1. Fe2Ga2S5 (space group P63/mmc): r²SCAN+rVV10 (remark: the magnetic order is undecided) maximum atomic magnetic moment μ_max 3.32 μB, Js 0.00 T, absolute DOS spin polarization at EF 0.00 %
2. Hf-Ni compound Hf2Ni3 (space group Cmcm, no. 63): r2SCAN (remark: the magnetic order is undecided) maximum atomic magnetic moment μ_max 0.29 μB, Js 0.00 T, absolute DOS spin polarization at EF 0.00 %, E(lowest non-FM order) − E(FM) -2 meV per magnetic atom
3. Hf-Ti-Mo compound HfTiMo (space group P3m1, no. 156): r2SCAN (remark: the magnetic order is undecided) maximum atomic magnetic moment μ_max 0.21 μB, Js 0.00 T, absolute DOS spin polarization at EF 0.00 %, E(lowest non-FM order) − E(FM) -1 meV per magnetic atom
4. NaCu3Ge4O12 (space group Im-3, no. 204): r2SCAN (remark: the magnetic order is undecided) maximum atomic magnetic moment μ_max 0.47 μB, Js 0.13 T, absolute DOS spin polarization at EF 100 %, E(lowest non-FM order) − E(FM) 1 meV per magnetic atom
5. RuO2 (ruthenium(IV) oxide) (space group I41/amd, no. 141): r2SCAN maximum atomic magnetic moment μ_max 0.78 μB, Js 0.00 T, absolute DOS spin polarization at EF 0.00 %, E(lowest non-FM order) − E(FM) -43 meV per magnetic atom
6. vanadium telluride V18Te17 (space group P-6m2, no. 187): r²SCAN+rVV10 maximum atomic magnetic moment μ_max 2.52 μB, Js 0.00 T, E(lowest non-FM order) − E(FM) -174 meV per magnetic atom
7. magnesium cobalt chromium oxide MgCoCrO4 (space group Imma, no. 74): r2SCAN maximum atomic magnetic moment μ_max 2.38 μB, Js 0.00 T, E(lowest non-FM order) − E(FM) -21 meV per magnetic atom
8. CoNi2Sn2S2 (space group C2/m): r2SCAN maximum atomic magnetic moment μ_max 1.18 μB, Js 0.16 T, absolute DOS spin polarization at EF 17 %, E(lowest non-FM order) − E(FM) 23 meV per magnetic atom